Q: What does vdW-DF-C09 give for the (001) surface of ZrVGe in I4/mmm (14.4 Å film)?
A: The work function is 2.7 eV.

Q: What does DFT-r2SCAN give for the (110) surface of TiNb2V in F-43m (4.5 Å film)?
A: The work function is 4.3 eV.